Calculated properties

crystal	space group	method	formation energy per atom [eV per atom]
ZnScAsSe	R3m	r²SCAN	-1.0
BaCu2SiSe2Te2	C2	HSE	-0.8